With r²SCAN, we obtain for substitutional Ni on the Ti site (Ni_{Ti}) in rutile TiO2 [P4_2/mnm, No. 136] (net magnetization 1 μB (q = -1), 2 μB (q = -2)) (remark: the carrier changes its orbital on the way; depends on the cell's size; the host also self-traps holes; from an extrapolated curve; such barriers missed their lab check, and real ones can be far lower) a classical h⁺ capture barrier (CCD curve crossing, q_initial = -2) of 0.03 eV.
Calculations on a C–Mg defect pair (C_{i}–Mg_{Si}) in 4H-SiC [P6_3mc, No. 186] (Si site with quasi-cubic stacking, spin magnetic moments of 1 μB in the +1 charge state and 0 μB in the 0 charge state, with the 0 state in a metastable atomic configuration) with r²SCAN (remark: it has rearranged away from the named sites; from an extrapolated curve; such barriers missed their lab check, and real ones can be far lower) yield a classical h⁺ capture barrier (CCD curve crossing, q_initial = 0) of 0.00 eV.